Computed values

According to r2SCAN-D4//ωB97X-D3(BJ), the gas-phase dissociative electron attachment e⁻ + SnCl(OMe) → Sn(OMe)⁻ + Cl (remark: not checked against measurements) has an E$_{th}$ (thermochemical, 0 K) of 3.15 eV.
At the r2SCAN-D4//ωB97X-D3(BJ) level, the gas-phase dissociative ionization e⁻ + SbMe2 → SbMe + CH3⁺ + 2 e⁻ (remark: not checked against measurements) shows an E$_{th}$ (thermochemical, 0 K) of 12.25 eV.
At the B2GP-PLYP-D3(BJ)//ωB97X-D3(BJ) level, the gas-phase dissociative ionization e⁻ + AsH2(OSiMe3) → AsH(OSiMe3) + H⁺ + 2 e⁻ (remark: not checked against measurements) shows an E$_{th}$ (thermochemical, 0 K) of 16.41 eV.
At the PBE0-D3(BJ)//ωB97X-D3(BJ) level, dissociative electron attachment to gas-phase SiOCl yielding O⁻ and SiCl (remark: not checked against measurements) shows an E$_{th}$ (thermochemical, 0 K) of 4.12 eV.
At the CCSD(T)//ωB97X-D3(BJ) level, the dissociative attachment process e + ZrOF$_{2}$ → F + ZrOF⁻ in the gas phase (remark: not checked against measurements) shows an E$_{th}$ (thermochemical, 0 K) of 4.81 eV.
According to ωB97M-V//ωB97X-D3(BJ), the gas-phase dissociative electron attachment e⁻ + EtC≡CEt → CH3CHCCCH2CH3⁻ + H (parent molecule: 3-hexyne) (remark: not checked against measurements) has an E$_{th}$ (thermochemical, 0 K) of 3.09 eV.
At the ωB97M-V//ωB97X-D3(BJ) level, H-atom loss on electron ionization of gaseous HNCO (products: NCO⁺ + H + 2 e⁻) (parent molecule: isocyanic acid) shows an E$_{th}$ (thermochemical, 0 K) of 16.37 eV.
According to B2GP-PLYP-D3(BJ)//ωB97X-D3(BJ), the gas-phase dissociative ionization e⁻ + InMe(iPr) → InMe + iPr⁺ + 2 e⁻ (remark: not checked against measurements) has an E$_{th}$ (thermochemical, 0 K) of 8.01 eV.
According to r2SCAN-D4//ωB97X-D3(BJ), the gas-phase dissociative electron attachment e⁻ + ZnEt(CF3) → ZnEt⁻ + CF3 (remark: not checked against measurements) has an E$_{th}$ (thermochemical, 0 K) of 2.24 eV.
According to r2SCAN-D4//ωB97X-D3(BJ), the gas-phase ion-pair formation e⁻ + AcOEt → CH3CH2OCO⁺ + CH3⁻ + e⁻ (parent molecule: ethyl acetate) (remark: not checked against measurements) has an E$_{th}$ (thermochemical, 0 K) of 10.88 eV.
At the PBE0-D3(BJ)//ωB97X-D3(BJ) level, the gas-phase dissociative electron attachment e⁻ + NiMe → Ni⁻ + CH3 (remark: not checked against measurements; the double hybrid and the other functionals disagree) shows an E$_{th}$ (thermochemical, 0 K) of 1.40 eV.
At the CCSD(T)//ωB97X-D3(BJ) level, the gas-phase ion-pair formation e⁻ + MgH(NHMe) → Mg(NHMe)⁺ + H⁻ + e⁻ (remark: not checked against measurements) shows an E$_{th}$ (thermochemical, 0 K) of 9.26 eV.
At the PBE0-D3(BJ)//ωB97X-D3(BJ) level, dissociative electron attachment to gas-phase InF(NH$_{2}$)$_{2}$ yielding F⁻ and In(NH$_{2}$)$_{2}$ (remark: not checked against measurements) shows an E$_{th}$ (thermochemical, 0 K) of 1.51 eV.
At the B2GP-PLYP-D3(BJ)//ωB97X-D3(BJ) level, the gas-phase dissociative ionization e⁻ + SiMe2I → SiMe2 + I⁺ + 2 e⁻ (remark: not checked against measurements) shows an E$_{th}$ (thermochemical, 0 K) of 12.69 eV.
At the ωB97M-V//ωB97X-D3(BJ) level, the gas-phase dissociative electron attachment e⁻ + AlMe3(PH3) → AlMe2(PH3)⁻ + CH3 (remark: not checked against measurements) shows an E$_{th}$ (thermochemical, 0 K) of 3.01 eV.
According to B2GP-PLYP-D3(BJ)//ωB97X-D3(BJ), the gas-phase ion-pair formation e⁻ + Zr(NMe2)(OH)3 → Zr(OH)3⁺ + NMe2⁻ + e⁻ (remark: not checked against measurements) has an E$_{th}$ (thermochemical, 0 K) of 9.63 eV.
At the PBE0-D3(BJ)//ωB97X-D3(BJ) level, the gas-phase ion-pair formation e⁻ + TeCl(NHMe) → TeCl⁻ + NHMe⁺ (rearranged) + e⁻ (remark: not checked against measurements) shows an E$_{th}$ (thermochemical, 0 K) of 5.96 eV.
According to CCSD(T)//ωB97X-D3(BJ), the gas-phase dissociative ionization e⁻ + Ge2H4 → GeH2⁺ (as loosely held pieces) + GeH2 + 2 e⁻ (parent molecule: digermene) (remark: not checked against measurements) has an E$_{th}$ (thermochemical, 0 K) of 10.79 eV.
At the PBE0-D3(BJ)//ωB97X-D3(BJ) level, the gas-phase reaction e + HfCl$_{2}$(OH)$_{2}$ → OH⁺ + HfCl$_{2}$(OH) + 2e (remark: not checked against measurements) shows an E$_{th}$ (thermochemical, 0 K) of 18.54 eV.
At the r2SCAN-D4//ωB97X-D3(BJ) level, the gas-phase ion-pair formation e⁻ + SiMe3(OtBu) → SiMe2(OtBu)⁺ + CH3⁻ + e⁻ (remark: not checked against measurements) shows an E$_{th}$ (thermochemical, 0 K) of 9.58 eV.
At the r2SCAN-D4//ωB97X-D3(BJ) level, I-atom loss on electron ionization of gaseous IrI(CO) (products: Ir(CO)⁺ + I + 2 e⁻) (remark: not checked against measurements; a ground state's spin is unsure) shows an E$_{th}$ (thermochemical, 0 K) of 11.18 eV.
At the CCSD(T)//ωB97X-D3(BJ) level, the gas-phase EI fragmentation pathway WO$_{2}$H$_{2}$ + e⁻ → WO$_{2}$H + H⁺ + 2e⁻ (remark: not checked against measurements; some of this molecule's thresholds have a large triples correction) shows an E$_{th}$ (thermochemical, 0 K) of 17.06 eV.
According to B2GP-PLYP-D3(BJ)//ωB97X-D3(BJ), the dissociative attachment process e + MoCl$_{2}$I → Cl + MoClI⁻ in the gas phase (remark: not checked against measurements) has an E$_{th}$ (thermochemical, 0 K) of 1.38 eV.
According to ωB97M-V//ωB97X-D3(BJ), the gas-phase EI fragmentation pathway MoCl$_{2}$Br + e⁻ → MoClBr + Cl⁺ + 2e⁻ (remark: not checked against measurements) has an E$_{th}$ (thermochemical, 0 K) of 16.89 eV.